DFT results

[r2SCAN ΔSCF on r2SCAN+rVV10 geometries] O/TiN(111) (1 ML in bulk-continuation N sites, 1/3 of the O present as OH), Cl atom (bonded to Ta, and to Ti of the surface) of intact adsorbed TaCl5, coverage 1.08 per nm² (remark: not checked against measurements; an idealized termination; a bond of the surface opens): ΔE_B(Cl 2p3/2) + Φ(adsorbate-free surface), relative to the average over 5 Cl bonded to Ta in gaseous TaCl₅ = -2.90 eV, initial-state part of the Cl 2p3/2 shift (relative to Cl bonded to Ta in gaseous TaCl5, a mean over 5 such atoms, after adding the adsorbate-free surface's work function) = -0.90 eV, final-state (screening) part of the Cl 2p3/2 shift (relative to Cl bonded to Ta in gaseous TaCl5, a mean over 5 such atoms, after adding the adsorbate-free surface's work function) = -2.00 eV
[HSE06 ΔSCF on r2SCAN+rVV10 geometries] clean (-111) face of HfO₂ in the monoclinic phase, Cl atom (bonded to Al, and to Hf of the surface; one of 2 alike) of intact adsorbed AlCl3, coverage 0.76 per nm² (remark: not checked against measurements): Cl 2p3/2 binding energy shift relative to Cl bonded to Al in gas-phase AlCl₃ = -1.88 eV
[RPBE ΔSCF on r2SCAN+rVV10 geometries] clean (010) face of orthorhombic NiSi (Pnma, shortest axis b), Cl atom (bonded to Al, and to Si of the surface) of intact adsorbed AlMeCl2, coverage 0.89 per nm² (remark: not checked against measurements; the thin slab distorts; the surface is metastable, as it has a lower form; at best metastable, as a reacted form is lower): core-level Cl 2p3/2 binding-energy shift (relative to Cl bonded to Al in gaseous AlMeCl2, after adding the adsorbate-free surface's work function) = -1.81 eV
[PBEsol ΔSCF on r2SCAN+rVV10 geometries] clean (-111) face of ZrO₂ in the monoclinic phase, Cl atom (bonded to Mo, and to Zr of the surface; Cl-Mo 2.59 Å, Cl-surface Zr 2.68 Å) of intact adsorbed MoOCl4, coverage 0.75 per nm² (remark: not checked against measurements; partly dissociated, with a bond stretched by over 18%): Cl 2p3/2 binding energy shift relative to Cl bonded to Mo in gas-phase MoOCl₄ = -2.21 eV
[r2SCAN ΔSCF on r2SCAN+rVV10 geometries] H–Si(100)(2×1) with one Si–H bond per dimer atom, Cl atom (bonded to Nb; Cl-Nb 2.33 Å; one of 4 alike) of intact adsorbed NbCl5, coverage 0.85 per nm² (remark: not checked against measurements; less sure, as electrons probably drifted into a level that the hole pulls down): Cl 2p3/2 chemical shift referenced to gas-phase NbCl₅, mean of 5 Cl bonded to Nb = -2.14 eV, CLS_FS of Cl 2p3/2 with respect to Cl bonded to Nb in gaseous NbCl₅, a mean over 5 such atoms = -1.43 eV
[HSE06 ΔSCF on r2SCAN+rVV10 geometries] hydroxylated wurtzite ZnO(0001) (5.6 bridging OH/nm²), Cl atom (bonded to Zn of the surface) of reacted Si2Cl6 (split into Cl5Si2 (on O) and Cl (on Zn)), coverage 0.92 per nm² (remark: not checked against measurements; the slab has an unscreened polarization field; other products may be lower): Cl 2p3/2 binding energy shift relative to Cl bonded to Si in gas-phase Si₂Cl₆ = -5.01 eV